Calculated properties

Compound & Space group & Functional & Result & experimental value \\
\hline
RuAsTe & P21/c & r²SCAN+rVV10 & ρ 8.53 g cm⁻³; ΔE vs. competing phases 135 meV per atom; cohesive energy of the solid 4.44 eV/atom & density 8.58 g/cm³ (arsenopyrite type, 298 K, X-ray density) \\
As$_{3}$Ca$_{5}$ & P6$_{3}$/mcm, hexagonal & r2SCAN & ρ 3.34 g cm⁻³; ΔE vs. competing phases -22 meV per atom; cohesive energy of the solid 3.69 eV/atom; DOS(E$_{F}$) 0.06 per eV per atom & density 3.42 g/cm³ (Mn5Si3 type, X-ray density) \\
mercury(II) sulfide (HgS) & C2/c, monoclinic & r²SCAN+rVV10 & ρ 7.94 g cm⁻³; ΔE vs. competing phases 28 meV per atom; cohesive energy of the solid 2.12 eV/atom & HgS (phase not stated): density 8.1 g/cm³ (given as specific gravity), cohesive energy 2.06 eV per atom \\
BaBi$_{3}$ & Pm$\bar{3}$m, cubic & r²SCAN+rVV10 & ρ 9.52 g cm⁻³; ΔE vs. competing phases 47 meV per atom; cohesive energy of the solid 3.03 eV/atom; DOS(E$_{F}$) 0.51 per eV per atom & - \\
lanthanum orthotantalate (LaTaO$_{4}$) & C2/c, monoclinic & r2SCAN & ρ 7.69 g cm⁻³; cohesive energy of the solid 7.39 eV/atom & - \\
Mg2AlSbN4 & I-4 & r2SCAN & ρ 4.17 g cm⁻³; ΔE vs. competing phases 28 meV per atom; cohesive energy of the solid 4.39 eV/atom & - \\
Cs$_{3}$GaS$_{3}$ & C2/m, monoclinic & r2SCAN & ρ 3.77 g cm⁻³; ΔE vs. competing phases -38 meV per atom; cohesive energy of the solid 3.30 eV/atom & - \\
CaFLaO$_{4}$ & Cm, monoclinic & r2SCAN & ρ 4.73 g cm⁻³; ΔE vs. competing phases 103 meV per atom; cohesive energy of the solid 5.23 eV/atom & - \\